1. EuPt2(110) surface (space group Fd-3m, no. 227), Pt-terminated, with EuPt beneath and, on the other side, EuPt-terminated, with Pt beneath: DFT-r2SCAN mean E_surf 1.57 J/m2, mean surface stress (fxx + fyy)/2 (tension positive) 1.1 N/m
2. Si2N2O (disilicon dinitride oxide) (space group Cmc21, no. 36), aluminum–nitrogen complex (Al_Si–N_O): DFT-HSE06 association energy (energy released on pairing) for Al_Si (q = 0) + N_O (q = 0) ⇌ (Al_Si-N_O) (q = 0) 0.41 eV, association energy (energy released on pairing) for Al_Si (q = -1) + N_O (q = 0) ⇌ (Al_Si-N_O) (q = -1) -0.29 eV, association energy (energy released on pairing) for Al_Si (q = -1) + N_O (q = -1) ⇌ (Al_Si-N_O) (q = -2) -1.70 eV
3. CsPaCl14 (space group P1): r2SCAN+rVV10 energy above the convex hull 89 meV per atom, atomization energy per atom 2.80 eV/atom, calculated density 2.99 g cm⁻³, ΔHf (incl. SOC) -1.180 eV/atom
4. Ba2Ta6O15(TeO3)2(20-1) surface (space group C2/m, no. 12), terminated by half a plane of O, with 3 O beneath, from the bulk band edges: DFT-HSE06 CBM depth below vacuum 3.3 eV
5. 2H-copper scandium oxide, substitutional zirconium impurity at the scandium site (Zr_Sc): r2SCAN with HSE06 band edges PL FWHM (300 K, hole capture, initial charge -1) 0.53 eV
6. CuInZrSe3 (space group Cmcm, no. 63), substitutional nitrogen impurity at the selenium site (N_Se), site 8f at 0 0.37 0.05, in the growth that favours it most: r2SCAN with HSE06 band edges E_form at the VBM (q = 0) 1.65 eV, E_form at the VBM (q = -1) 1.65 eV
7. Ruddlesden-Popper dibarium stannate (space group I4/mmm, no. 139), substitutional gadolinium impurity at the barium site (Gd_Ba): DFT-HSE06 (remark: 4f levels left out) (+1/-1) defect level above the top of the valence band 3.93 eV, (+1/-1) defect level below the bottom of the conduction band 0.44 eV
8. MnSe2 (manganese diselenide) (space group Cmce, no. 64): r2SCAN+rVV10 exfoliation energy per unit area 19.3 meV Å⁻², energy per atom required to isolate a layer from the bulk 71 meV per atom, exfoliation energy for a more favorable stacking order 20.7 meV Å⁻², single-layer work function Φ 5.22 eV